[DFT-r2SCAN] N dangling bond (backed by two Si and one Ga) near the interface of Si3N4 on the polar faces of Al0.25Ga0.75N, 1.5 Å into the amorphous Si3N4 from interface 1, the metal face, (0001), of Al0.25Ga0.75N against Si3N4, total charge 0, reaction: N-H + H′2 → N-H′ + HH′ (remark: one path at one site in one model; not checked against measurements): E(initial) w.r.t. isolated passivated site (q = 0) + gas-phase H2 = 0.79 eV, TS energy vs. isolated neutral passivated site + H2(g) = 2.26 eV, energy of the reaction end point, taking the isolated charge-neutral passivated site plus H2(g) as zero = 0.79 eV
[HISS] O dangling bond backed by one Si near the interface of SiO2 on Si0.5Ge0.5(001) with the in-plane lattice constant of Si, 5.3 Å into the amorphous SiO2 from interface 1, total charge 0, reaction: O-H + H′2 → O-H′ + HH′ (remark: one path at one site in one model; the reactants have a lower arrangement; the same calculation in HSE06 missed its lab check): E(initial) w.r.t. isolated passivated site (q = 0) + gas-phase H2 = 0.12 eV
[HISS] N dangling bond (backed by three Ga) near the interface of Al2SiO5 on GaN(0001), 1.1 Å into the GaN from interface 2, the N face, (000-1), of GaN against Al2SiO5, total charge 0, reaction: N-H + H′2 → N-H′ + HH′ (remark: one path at one site in one model; not checked against measurements): E(initial) w.r.t. isolated passivated site (q = 0) + gas-phase H2 = 1.09 eV, TS energy vs. isolated neutral passivated site + H2(g) = 2.75 eV, energy of the reaction end point, taking the isolated charge-neutral passivated site plus H2(g) as zero = 1.09 eV